DFT results

An In-for-Si substitution (site 3 of 3) in Sn2Si5Ge7 (Cm) (sublattice concentration 1/10) was studied in r2SCAN+SOC (remark: doubtful: it includes the strain energy of another functional's geometry), where its substitutional energy equals 0.31 eV.
Within DFT-PBEsol, a Sn-for-P substitution in Al2AsP (P-4m2) (sublattice concentration 1/8) is found to have a substitutional energy of 2.65 eV.
Within DFT-r2SCAN, a Mg-for-Zn substitution in Zn2CaAs2 (P-3m1) (sublattice concentration 1/12) is found to have a substitutional energy of -0.82 eV.
Within PBE+D3(BJ), a Mo-for-Nb substitution in SbNbS4 (P3m1) (sublattice concentration 1/4) is found to have a substitutional energy of 1.19 eV.
Within DFT-PBE, an I-for-Te substitution in wurtzite magnesium telluride (sublattice concentration 1/18) (remark: doubtful: it includes the strain energy of another functional's geometry) is found to have a substitutional energy of 1.52 eV.
A S-for-C substitution in Zr2HfCN2 (P-3m1) (sublattice concentration 1/4) was studied in AM05 (remark: doubtful: it includes the strain energy of another functional's geometry), where its substitutional energy equals 0.26 eV.
Li substituting for Sn in alpha-SnO (P4/nmm) (1 in 16) was studied in PBE+D3(BJ), where its substitutional energy equals -1.05 eV.
Mn substituting for Ni in RuNiAl2 (Fm-3m) (1 in 8) was studied in SevenNet-0 (machine-learned potential), where its substitutional energy equals 0.75 eV.
Within PBE+D3, a P-for-Te substitution in Sn2S3Te (R-3m) (sublattice concentration 1/4) is found to have a substitutional energy of 1.37 eV.
Within PBE+D3(BJ), a Nb-for-Hf substitution (site 3 of 4) in Hf4S2Se3Te3 (P3m1) (sublattice concentration 1/12) is found to have a substitutional energy of 1.63 eV.
A W-for-Mo substitution in AlRu2Mo (Fm-3m) (sublattice concentration 1/8) was studied in DFT-PBEsol, where its substitutional energy equals -0.07 eV.
Within DFT (LDA), a Bi-for-Te substitution in SnPbSTe (R3m) (sublattice concentration 1/7) (remark: doubtful) is found to have a substitutional energy of 0.94 eV.
Within MACE-MPA-0 (machine-learned potential), an Ag-for-Au substitution in Au2Na (Fd-3m) (sublattice concentration 1/16) is found to have a substitutional energy of 0.29 eV.
A Ge-for-N substitution in baddeleyite-type TaNO (sublattice concentration 1/8) was studied in DFT-PBE, where its substitutional energy equals 7.22 eV.
P substituting for O (4-fold site) in hexagonal La2O3 (P-3m1) (1 in 18) was studied in MACE-MPA-0+D3(BJ) (machine-learned potential), where its substitutional energy equals 6.60 eV.
A Ga-for-Si substitution (4-fold site) in γ-silicon nitride (Fd-3m) (sublattice concentration 1/12) was studied in LAK (remark: doubtful: it includes the strain energy of another functional's geometry), where its substitutional energy equals 3.21 eV.
Within DFT-r2SCAN, a Ga-for-Si substitution (site 1 of 2) in TiHfSi2C4 (P3m1) (sublattice concentration 1/8) (remark: doubtful: it includes the strain energy of another functional's geometry) is found to have a substitutional energy of 2.02 eV.
A Sb-for-Sn substitution in SnMg2GeO6 (R3) (sublattice concentration 1/4) was studied in DFT-PBE, where its substitutional energy equals 1.51 eV.
Within DFT-PBE, a La-for-Zr substitution (site 1 of 2) in ZrSiC2 (P3m1) (sublattice concentration 1/8) is found to have a substitutional energy of 2.58 eV.
A Ti-for-Nb substitution in L21 AlRu2Nb (sublattice concentration 1/8) was studied in DFT-r2SCAN, where its substitutional energy equals -0.61 eV.
A Sb-for-Te substitution (site 1 of 3) in Sn4Ge2Se3Te3 (Pm) (sublattice concentration 1/6) was studied in DFT-PBEsol, where its substitutional energy equals 0.56 eV.
A C-for-N substitution (site 7 of 8) in GeSi5N8 (Pm) (sublattice concentration 1/16) was studied in DFT-r2SCAN, where its substitutional energy equals 3.47 eV.
Within SevenNet-l3i5 (machine-learned potential), Ta substituting for Sc in ScCuSi (P31m) (1 in 9) is found to have a substitutional energy of 0.84 eV.
Within DFT-PBEsol, a Si-for-Al substitution in scandium aluminate (R32) (sublattice concentration 1/8) is found to have a substitutional energy of 3.21 eV.